Calculated properties

At the r²SCAN level, tetragonal lanthanum silver oxysulfide [P4bm] shows a VB1–VB2 splitting of 0.00 eV.
At the r2SCAN+rVV10 level, triclinic BaAs2Te2Se6 [P-1] shows an electron effective mass along a direction 8° from [01−1] of 0.31 mₑ, an electron effective mass along a direction 21° from [011] of 1.1 mₑ and an electron eff. mass (10° off the (100) normal) of 4.1 mₑ.
According to r²SCAN, Mg14SiBi [Amm2] has a real permittivity ε′ at 633 nm of -29 and an imaginary part of the relative permittivity at 633 nm of 16.
According to r²SCAN, alpha-potassium ytterbium tungstate has a volume per atom of 12.9 Å^3/atom.